## amorphous SiO2 with 4.1 OH per nm², F atom (in a molecule with no bond to the surface; bonded to Cl) of intact adsorbed ClF3, coverage 0.69 per nm²
r²SCAN ΔSCF on r²SCAN+rVV10 geometries results
remark: not checked against measurements; one small patch, and a learned potential made the glass; the surface is metastable, as it has a lower form
initial-state part of the F 1s shift (relative to F bonded to Cl in gaseous ClF3, 1.61 Å from its heavy neighbour): -0.14 eV

## dissociation of adsorbed Ru(C2H5) into adsorbed Ru(C2H4) and H on Ru(10-11)
optB88-vdW//rev-vdW-DF2 results
remark: the same calculation in rev-vdW-DF2 missed its lab check; the barrier may be too low, as DFT didn't follow the whole path
reaction barrier measured from the adsorbed reactant: 0.37 eV

## p(2×1)-O/Mo(110) (0.5 ML, threefold hollow), Ru atom (bonded to 7 C) of intact adsorbed tricarbonyl(2,3-dimethylbutadiene)ruthenium, adsorbed at a surface density of 0.89 × 10¹⁴ per cm²
PBEsol ΔSCF on r²SCAN+rVV10 geometries results
remark: its lab check passed, but had no case like this; its calibration, in a metal, may not carry over; at best metastable, as a reacted form is lower; less sure for a transition metal in a compound
Ru 3d5/2 binding energy (referenced to the Fermi level, calibrated to one measured line): 280.57 eV

## nonpolar layered hexagonal AlN in which the layers are held flat and boron substitutes for 16.7% of all cations while occupying only alternate basal layers, fully relaxed Al40B8N48 supercell
DFT-PBEsol results
remark: not checked against measurements
energy difference from the wurtzite phase, E − E_wurtzite: 280.2 meV per formula unit

## reaction iPr-amd* → CH3CH(CH3)NC(CH3)NC(CH3)CH3* + H* on Al/Ni-terminated NiAl(110), iPr-amd: N,N'-diisopropylacetamidinate
RPBE//rev-vdW-DF2 results
remark: not checked against measurements
energy of reaction with all species adsorbed separately: 0.83 eV

## reaction Mo((CH3)3CN)2(N(CH3)2)2(NH2)* → Mo((CH3)3CN)2(N(CH3)2)2(NH)* + H* on Mo/N-terminated β-Mo2N(001)
optB88-vdW//rev-vdW-DF2 results
remark: the same calculation in rev-vdW-DF2 missed its lab check
reaction barrier measured from the adsorbed reactant: 1.23 eV

## rutile TiO2 with 4 Ti replaced by Al and 2 oxygen vacancies in a supercell of 12 formula units, one quasi-random cell, stress-free, space group Pm, the ideal rutile cell's axes a ≤ b, single domain at 0 K and fixed strain
DFT-PBEsol results
remark: the same calculation in r2SCAN+rVV10 missed its lab check; undoped rutile TiO2 comes out much too soft
effective dielectric constant along the b axis over a ±1 MV/cm field range: 43.0
induced dipole moment per unit volume along b at 1 MV/cm (dielectrically stiffer sense): 3.65 μC cm⁻²
volumetric capacitive energy density at 1 MV cm⁻¹ along b, for the field sign giving the smaller induced polarization: 1.77 J/cm³
induced polarisation along the b axis at 1 MV/cm (softer polarity): 3.78 μC cm⁻²
energy storage density at 1 MV/cm along b, in the softer direction: 1.85 J/cm³

## Gd,Ta-codoped polar orthorhombic Hf0.5Zr0.5O2 (Pca2₁) with 3.12% Gd and 3.12% Ta on the cation sites, zero pressure, one Hf15Zr15GdTaO64 SQS
DFT (LDA) results
one third of the trace of the static dielectric tensor at fixed strain: 23.1
static dielectric constant along the long a axis at fixed strain: 20.4
constant-strain static dielectric constant, b-axis component: 25.5
ε33^S (static, polar axis c): 23.4

## WBr4 on Si-terminated tetragonal WSi2(112)
optB88-vdW//rev-vdW-DF2 results
remark: the same calculation in rev-vdW-DF2 missed its lab check on binding energies; the surface itself rearranges
free energy of adsorption with harmonic vibrational contributions at 200 °C and 10 Pa: -1.75 eV
free energy of adsorption with harmonic vibrational contributions at 300 °C and 10 Pa: -1.46 eV
free energy of adsorption with harmonic vibrational contributions at 400 °C and 10 Pa: -1.18 eV

## Si0.5Ge0.5(100), with OH on each dimer's Si and H on its Ge, on alternate sides of the row, O atom (in OH; bonded to H, and to Si of the surface) of reacted H2O2 (split into O (on Si), OH (on Si) and H2O (with OH from the slab, with no bond to the surface)), coverage 0.82 per nm²
HSE06 ΔSCF on r²SCAN+rVV10 geometries results
remark: not checked against measurements; one random arrangement of the alloy; other products may be lower
chemical shift ΔEb of the O 1s photoelectron line, referred to O attached to H and a second O in gas-phase H2O2: -4.31 eV

## the aqueous cleavage of the Si-O bond of Si(CH2Cl)(OH)2-OSiH3 (a cluster model of a low-k film or a silane's monolayer) by water (helped by H3PO4), 3 further explicit waters, etchant at 1 mol/L, associative path
ωB97M-V/SMD//B3LYP-D4 results
remark: this method missed its lab check; the change with temperature is unreliable
Gibbs free energy barrier at 80 °C (largest rise from the reactants or any preceding minimum): 104.1 kJ mol⁻¹
log10 of the Eyring rate constant per bond (s⁻¹) at 80 °C and 1 M etchant: -2.5
Gibbs free energy barrier at 160 °C (largest rise from the reactants or any preceding minimum): 123.5 kJ mol⁻¹
log10 of the Eyring rate constant per bond (s⁻¹) at 160 °C and 1 M etchant: -1.9

## the aqueous reaction CH3C(O)OOH + SiH(GeH3)(SiH3)2 → CH3COOH + SiH(GeH3)(SiH3)(OSiH3), undissociated molecules at 1 mol/L in pure water, no explicit solvent
DLPNO-CCSD(T)/CBS//B3LYP-D4 plus ωB97M-V/SMD solvation results
remark: checked against only a few measurements
reaction free energy at 25 °C: -488.4 kJ mol⁻¹

## Al,Nb-codoped polar orthorhombic HfO2 (Pca2₁) with 6.25% Al and 6.25% Nb on the cation sites, fully relaxed, one Hf28Al2Nb2O64 SQS, lowest unconstrained polarization switching pathway found for 32 f.u.
r²SCAN+rVV10 results
average volume per cation in the transition-state structure: 33.09 Å^3
calculated bandgap energy (at the transition state): 3.7 eV

## wurtzite GaN co-doped with Mg (8.33% of cation sites) and Si (8.33% of cation sites), zero pressure, one Ga40Mg4Si4N48 SQS
DFT-PBEsol results
remark: not checked against measurements
ε11^S (static, ⊥ c): 10.17
static relative permittivity εr along c at constant strain: 11.27

## bare a-InGaZnO4 surface, O atom (bonded to C, and to Zn of the surface) of intact adsorbed dicobalt hexacarbonyl tert-butylacetylene, adsorbed at a surface density of 0.86 × 10¹⁴ per cm²
PBEsol ΔSCF on r²SCAN+rVV10 geometries results
remark: its lab check passed, but had no case like this; one small patch, and a learned potential made the glass
O 1s core-level binding energy (CLBE, from the surface's pre-adsorption vacuum level, aligned to one measured peak): 539.58 eV
binding energy offset of the oxygen 1s photoemission peak from the substrate's own peak: 3.50 eV

## Si(100)-(2×1), with one Cl on each dimer atom, reaction Mo(CO)6 → Mo(CO)5* + CO, 1.18 nm² cell
HSE06-D3(BJ)//r²SCAN+rVV10 with a ωB97M-V cluster correction results
remark: not checked against measurements
energy change of reaction from isolated reactants to adsorbed products: 0.58 eV
reaction energy from the separated reactants to the separated products: 0.73 eV
energy cost of desorbing the volatile by-product: 0.15 eV